## LiAu7O4 (C2/m, no. 12)
DFT-r2SCAN results
directionally averaged hole effective mass (harmonic mean): 0.324 mₑ

## ScInO3 (R32, no. 155), under biaxial strain of -1% in the (0001) plane
DFT-r2SCAN results
remark: doubtful
directionally averaged hole effective mass (harmonic mean): 1.392 mₑ

## sphalerite-type cadmium(II) telluride, under uniaxial strain of +2.4% in the [110] direction, other dimensions fixed
GLLB-SC results
directionally averaged hole effective mass (harmonic mean): 0.252 mₑ
expt.: unstrained CdTe (zincblende, F-43m): hole mass 0.66 m_e

## CdSn2ZnO4 (Imm2, no. 44)
rev-vdW-DF2 results
remark: doubtful
directionally averaged hole effective mass (harmonic mean): 0.781 mₑ

## rh-diindium trioxide, under biaxial strain of -1.6% in the (0001) plane
PBE+D3 results
remark: doubtful
directionally averaged hole effective mass (harmonic mean): 1.370 mₑ

## Cd3Zn2O5 (R-3m), on the lattice of Mg3Zn2O5
DFT-PBEsol results
directionally averaged hole effective mass (harmonic mean): 0.627 mₑ

## Mo2SSe2Te (P3m1)
DFT (LDA) results
directionally averaged hole effective mass (harmonic mean): 0.973 mₑ

## Ca2SrTi3O9 (Amm2, no. 38), under uniaxial strain of -3% in the [100] direction
DFT-PBEsol results
directionally averaged hole effective mass (harmonic mean): 1.249 mₑ
elastic strain energy: 8.722 meV/atom
σ (uniaxial, tension positive): -7.694 GPa

## ScAl3O6 (Cm)
DFT-PBE results
directionally averaged hole effective mass (harmonic mean): 2.442 mₑ

## Y2Al5BN8 (P3m1, no. 156), in the unit cell of Sc2Al5BN8
DFT-PBE results
directionally averaged hole effective mass (harmonic mean): 0.786 mₑ

## Sc2Ge2S5 (P-3m1)
LDA (VWN) results
directionally averaged hole effective mass (harmonic mean): 0.605 mₑ

## Ca2SrP2O8 (R-3m, no. 166), under uniaxial strain of +2.4% in the [0001] direction
vdW-DF-cx results
directionally averaged hole effective mass (harmonic mean): 1.987 mₑ